First-principles data

We ran HSE06 on the (In_Ga + F_i) complex in gallium(III) nitride (charge 0, spin 1/2, about C1 symmetry, nucleus: Ga with 4 N at 1.91 to 1.94 Å, 1.91 Å from the atom with the most spin) (remark: this charge is never the stable one) and found that its ⁶⁹Ga nuclear quadrupole coupling eQV_zz/h is 14.7 MHz, its quadrupolar asymmetry parameter η_Q is 0.30, its ∫(ρ↑ − ρ↓) dV over the atom's Voronoi cell is 0.000 electrons, its integrated s spin density inside the atomic PAW sphere is -0.006 electrons, its net p-electron spin within the atom's projector augmented-wave sphere is -0.011 electrons and its N_d↑ − N_d↓ in the atom's PAW sphere is 0.012 electrons.